Simulation summary

compound	symmetry	system	method	result
tetragonal Ag₂ZnPbTe₄	I-42m	-	MACE-MPA-0 (machine-learned potential)	volume per atom 34 Å³ per atom
cubic CaIn₃Pd₄	Im-3m	-	DFT-LDA	ΔH_f -0.6 eV atom⁻¹
monoclinic In₂Ti₂O₇	C2/m	-1% isotropic strain within the (001) plane	HSE06 hybrid DFT	calculated E_gap 4.9 eV
cubic Nb₃AsN	Pm-3m	-	r2SCAN meta-GGA	volume per atom 15 Å³ per atom
hexagonal Hf₄ZnGaC₂	P-6m2	-	TPSS	ΔH_f -0.7 eV atom⁻¹
rhombohedral NaInO₂	R-3m	-	PET-OMAD-S (machine-learned potential)	volume per atom 12 Å³ per atom
CdBe3Te4	R3m	-	DFT (PBEsol)	calculated E_g^dir 1.726 eV
Fr6H2BrCl3	Cm	-	DFT (PBEsol)	isotropic shear modulus μ (Hill approximation) 5.86 GPa; Young's modulus E in the Hill approximation 14.98 GPa; highest Γ-point phonon frequency of the simulation cell 543.0 cm⁻¹; formation energy referenced to the P-3m1 phases of Fr₃HCl₂ and Fr₃HBr₂ 1.221 meV/atom; isotropic Poisson ratio (VRH) 0.279; polycrystalline longitudinal sound velocity 1.925 km s⁻¹